Computed values

When Ni5CuAl2 (I4/mmm) is calculated with r2SCAN, the plasma frequency is 3.80 eV, the rms Fermi velocity is 3.61 ×10⁵ m/s, the resistivity times mean free path is 13.7 ×10⁻¹⁶ Ω m², the lowest plasma frequency is 3.68 eV, the highest plasma frequency is 4.04 eV and the resistivity times mean free path along best axis is 13.6 ×10⁻¹⁶ Ω m². When Ba$_6$PdIn (C2/m) is calculated with r2SCAN+rVV10, the plasma frequency is 1.59 eV, the rms Fermi velocity is 2.54 ×10⁵ m/s, the resistivity times mean free path is 53.8 ×10⁻¹⁶ Ω m², the lowest plasma frequency is 1.40 eV, the highest plasma frequency is 1.80 eV and the resistivity times mean free path along best axis is 43.2 ×10⁻¹⁶ Ω m². When HfNiZn (P$\bar{6}$2m) is calculated with r2SCAN, the plasma frequency is 3.96 eV, the rms Fermi velocity is 3.83 ×10⁵ m/s, the resistivity times mean free path is 13.0 ×10⁻¹⁶ Ω m², the lowest plasma frequency is 3.31 eV, the highest plasma frequency is 5.02 eV and the resistivity times mean free path along best axis is 8.19 ×10⁻¹⁶ Ω m². We ran r2SCAN on TaNb$_2$Pd (P4mm) and found that its plasma frequency is 5.04 eV, its rms Fermi velocity is 4.08 ×10⁵ m/s, its resistivity times mean free path is 8.58 ×10⁻¹⁶ Ω m², its lowest plasma frequency is 4.81 eV, its highest plasma frequency is 5.15 eV and its resistivity times mean free path along best axis is 8.04 ×10⁻¹⁶ Ω m². When Y$_3$RhPt$_2$In$_2$Ge (Amm2) is calculated with r2SCAN, the plasma frequency is 3.57 eV, the rms Fermi velocity is 4.17 ×10⁵ m/s, the resistivity times mean free path is 17.8 ×10⁻¹⁶ Ω m², the lowest plasma frequency is 2.67 eV, the highest plasma frequency is 4.61 eV and the resistivity times mean free path along best axis is 11.0 ×10⁻¹⁶ Ω m². When Ca2Zn3Ga4Al (P-4m2) is calculated with r2SCAN, the plasma frequency is 5.28 eV, the rms Fermi velocity is 8.42 ×10⁵ m/s, the resistivity times mean free path is 16.5 ×10⁻¹⁶ Ω m², the lowest plasma frequency is 3.27 eV, the highest plasma frequency is 6.04 eV and the resistivity times mean free path along best axis is 13.3 ×10⁻¹⁶ Ω m². When Co$_2$IrNb$_4$Se$_{12}$ (C2/m) is calculated with r2SCAN+rVV10, the plasma frequency is 1.58 eV, the rms Fermi velocity is 3.18 ×10⁵ m/s, the resistivity times mean free path is 67.9 ×10⁻¹⁶ Ω m², the lowest plasma frequency is 0.40 eV, the highest plasma frequency is 2.66 eV and the resistivity times mean free path along best axis is 24.5 ×10⁻¹⁶ Ω m². When plutonium disilicide (PuSi$_2$) (I4$_1$/amd) is calculated with r2SCAN, the plasma frequency is 2.00 eV, the rms Fermi velocity is 2.62 ×10⁵ m/s, the resistivity times mean free path is 35.4 ×10⁻¹⁶ Ω m², the lowest plasma frequency is 1.55 eV, the highest plasma frequency is 2.67 eV and the resistivity times mean free path along best axis is 20.9 ×10⁻¹⁶ Ω m². We ran r2SCAN on WCo2Ni6 (C2/m) and found that its plasma frequency is 3.24 eV, its rms Fermi velocity is 2.17 ×10⁵ m/s, its resistivity times mean free path is 11.3 ×10⁻¹⁶ Ω m², its lowest plasma frequency is 2.91 eV, its highest plasma frequency is 3.42 eV and its resistivity times mean free path along best axis is 10.3 ×10⁻¹⁶ Ω m². When Pd$_3$Ag$_3$Au$_2$ (Immm) is calculated with r2SCAN, the plasma frequency is 5.55 eV, the rms Fermi velocity is 9.01 ×10⁵ m/s, the resistivity times mean free path is 15.1 ×10⁻¹⁶ Ω m², the lowest plasma frequency is 5.15 eV, the highest plasma frequency is 6.23 eV and the resistivity times mean free path along best axis is 12.1 ×10⁻¹⁶ Ω m². When Zr$_8$Al (I4/mmm) is calculated with r2SCAN, the plasma frequency is 3.02 eV, the rms Fermi velocity is 2.93 ×10⁵ m/s, the resistivity times mean free path is 16.8 ×10⁻¹⁶ Ω m², the lowest plasma frequency is 2.94 eV, the highest plasma frequency is 3.07 eV and the resistivity times mean free path along best axis is 16.8 ×10⁻¹⁶ Ω m². When Ba$_2$Mg$_3$Ag$_2$ (C2/m) is calculated with r2SCAN, the plasma frequency is 3.42 eV, the rms Fermi velocity is 4.53 ×10⁵ m/s, the resistivity times mean free path is 21.7 ×10⁻¹⁶ Ω m², the lowest plasma frequency is 2.71 eV, the highest plasma frequency is 4.24 eV and the resistivity times mean free path along best axis is 15.6 ×10⁻¹⁶ Ω m². We ran r2SCAN on PuAu$_2$Si$_2$ (I4/mmm) and found that its plasma frequency is 3.49 eV, its rms Fermi velocity is 3.68 ×10⁵ m/s, its resistivity times mean free path is 17.6 ×10⁻¹⁶ Ω m², its lowest plasma frequency is 2.65 eV, its highest plasma frequency is 3.84 eV and its resistivity times mean free path along best axis is 15.6 ×10⁻¹⁶ Ω m². We ran r2SCAN on MgSi (P2$_1$/m) and found that its plasma frequency is 3.94 eV, its rms Fermi velocity is 7.55 ×10⁵ m/s, its resistivity times mean free path is 26.1 ×10⁻¹⁶ Ω m², its lowest plasma frequency is 3.56 eV, its highest plasma frequency is 4.15 eV and its resistivity times mean free path along best axis is 23.3 ×10⁻¹⁶ Ω m². When ytterbium (Yb) (Fm$\bar{3}$m) is calculated with r2SCAN, the plasma frequency is 1.83 eV, the rms Fermi velocity is 2.53 ×10⁵ m/s and the resistivity times mean free path is 43.8 ×10⁻¹⁶ Ω m². We ran r2SCAN on Fe$_{14}$CoZn (Cmmm) and found that its plasma frequency is 5.24 eV, its rms Fermi velocity is 4.72 ×10⁵ m/s, its resistivity times mean free path is 11.1 ×10⁻¹⁶ Ω m², its lowest plasma frequency is 5.11 eV, its highest plasma frequency is 5.43 eV and its resistivity times mean free path along best axis is 9.25 ×10⁻¹⁶ Ω m².